HSE06 predicts that an Os substitutional on Al in wurtzite AlN (P63mc) (charge -2, spin 3/2, about C3v symmetry, nucleus: N with 3 Al at 1.83 Å and 1 Os at 2.21 Å, 2.21 Å from the atom with the most spin, mean of 3 alike) has a principal ¹⁴N hyperfine value (smallest in size) of 3.91 MHz, a principal ¹⁴N hyperfine value (middle in size) of 4.19 MHz, a principal ¹⁴N hyperfine value (largest in size) of 5.77 MHz and a core-polarization part of the isotropic ¹⁴N hyperfine coupling of -1.25 MHz.